Computed values

## tetragonal lanthanum zinc rhodium germanide LaZnRhGe2 in I-4m2, neutral germanium vacancy (V_Ge), 25-atom cell
GGA-PBEsol results
density of states within about 0.4 eV of the Fermi energy: 0.570 states/eV per atom

## cubic Cu-In compound Cu2In in Fd-3m, neutral copper vacancy (V_Cu), 24-atom cell
r²SCAN results
remark: doubtful
density of states within about 0.4 eV of the Fermi energy: 0.339 states/eV per atom

## monoclinic In6GaTe6Se in Cm
HSE results
density of states within about 0.4 eV of the Fermi energy: 0.381 states/eV per atom

## trigonal ordered Sn0.25Si0.75 in P3m1
r²SCAN results
density of states within about 0.4 eV of the Fermi energy: 0.096 states/eV per atom